We ran HSE06+D3(BJ)//r2SCAN+rVV10 on a 6-atom rhenium nucleus on the surface of monolayer MoSe2 (unreacted with the surface) (remark: the same calculation in r2SCAN+rVV10 missed its lab check) and found that its relative energy of the upright or heaped isomer with respect to the flat-lying isomer is -2.90 eV.
When a 3-atom niobium nucleus on the surface of monolayer MoTe2 (unreacted with the surface) is calculated with DFT (PBEsol) (remark: the same calculation in r2SCAN+rVV10 missed its lab check; the heaped form may be barely stable, or a saddle), the relative energy of the upright or heaped isomer with respect to the flat-lying isomer is 1.07 eV.
When a cluster of 5 Ag atoms on Mo(110) precovered with 0.5 ML of O at threefold sites in a (2×1) pattern (unreacted with the surface) is calculated with r2SCAN+rVV10 (remark: this method missed its lab check; a larger cell may hold a lower, longer shape; the flat form isn't level), the relative energy of the upright or heaped isomer with respect to the flat-lying isomer is -0.05 eV.
We ran rev-vdW-DF2 on Au_2/β-Si3N4(10-10) with surface NH2 and NH densities of 4.5 and 4.5 nm⁻², respectively (unreacted with the surface) (remark: the same calculation in r2SCAN+rVV10 missed its lab check; may include a change of the surface itself) and found that its relative energy of the upright or heaped isomer with respect to the flat-lying isomer is 0.70 eV.